m-zirconia, O interstitial, charge +1, spin 1/2, about C1 symmetry, nucleus: Zr with 7 O at 2.07 to 2.27 Å, 3.25 Å from the atom with the most spin; DD-PBE0 on HSE06 geometries (remark: this charge is never the stable one); quadrupole coupling eQVzz/h of ⁹¹Zr -14.6 MHz; net spin on the atom (in its Voronoi cell) -0.002 electrons